DFT results

According to DFT-r2SCAN, the (110) surface plane of yttrium aluminum phosphide YAl26P27 (F-43m) has an E_surf of 1.01 J/m^2.
According to DFT-r2SCAN, the (21-31) surface plane of Mn4Co3 intermetallic (R-3) has an E_surf of 2.21 J/m^2.
According to DFT-r2SCAN, K3In2Te4 (P-1) has a bulk modulus B0 of 9 GPa.
According to r²SCAN+rVV10, the lanthanum bismuth telluride La4Bi3Te (R-3m) has a volume per atom of 35.7 Å^3/atom.